PBEsol run on tetragonal BeAg2SiTe4 (space group I-4, #82) finished: volume = 27.2 Å³/atom
HSE06 run on cubic NaRa2O6At (space group Fm-3m, #225), neutral O-site vacancy, vs. pure elements, 30 atoms/cell (remark: doubtful: it includes the strain energy of another functional's geometry) finished: formation energy = 1.76 eV